Computed values

## NaCaSbCl6 (P312)
BLYP results
average volume per atom: 29.3 A^3/atom

## NbNi$_8$ (I4/mmm), ε$_{biax}$ = -0.75% in the (100) plane
SevenNet-l3i5 (machine-learned potential) results
strain energy per atom: 1.228 meV per atom
mean in-plane stress σ$_∥$ (positive = tensile): -2.309 GPa

## Sr$_8$Ir$_4$Fe$_3$Co (R3m), in the unit cell of Sr$_8$Ir$_4$CoPt$_3$
PBEsol results
mean density of states in a window of roughly ±0.4 eV centred on E$_F$: 0.907 states/eV per atom
spin polarisation in the vicinity of the Fermi level: -41.06 %
maximum local spin moment: 2.369 Bohr magnetons

## ZrGa2-type TiAl$_2$
LDA results
reflectance R at λ = 589 nm: 54.30 %
refractive index n (λ = 589 nm): 3.098
extinction coefficient at 589 nm: 3.212
refractive index n (λ = 193 nm): 1.293
extinction coefficient at 193 nm: 3.115